rock-salt ZnS (space group Fm-3m) by DFT-LDA → ω_max(Γ) of the simulation cell 283.1 cm-1
TiVO3 (space group R3c) by DFT (PBEsol) (remark: not the ground state; doubtful) → ω_max(Γ) of the simulation cell 578.3 cm-1, formation energy referenced to the R-3c phases of V2O3 and Ti2O3 0.532 meV per atom
cubic BaCa3O4 (space group Pm-3m) by DFT (PBEsol) → ω_max(Γ) of the simulation cell 400.0 cm-1
triclinic K2I2BrCl (space group P1) by DFT (r2SCAN) → ω_max(Γ) of the simulation cell 187.2 cm-1